formula  system  functional  remark  change in initial-state N 1s binding energy caused by the defect at one atom 1.3 Å from its centre [eV]  change in initial-state Ti 2p binding energy caused by the defect at one atom 2.0 Å from its centre [eV]  change in initial-state Ti 2p binding energy caused by the defect at one atom 2.2 Å from its centre [eV]  initial-state Ti 2p BE shift due to the defect for the atom with the lower of 2 distinct values 2.3 Å from its center [eV]  defect-induced Ti 2p BE shift without final-state effects (one atom 2.3 Å from the defect center, higher signed value of the 2 site types there) [eV]  defect-induced ΔE_B(O 1s) (initial state, averaged over 2 atoms 3.0 Å from the defect center) [eV]
sandwich of non-crystalline HfO2 between TiN(001) slabs (oxygen content raised by 5.2 atoms per nm²)  interstitial C (in the electrode's outer plane; nearest its centre are C at 0.0 Å, N at 1.3 Å and Ti at 2.0 Å) in a stack  PBEsol on r2SCAN geometries  atoms' shifts narrowly missed their lab check; one small model of the interface; the stack has a lower, rebuilt form; includes a wider rearrangement of the stack; atoms move off their sites  0.20  -0.37  -0.54  -0.23  -0.11  0.05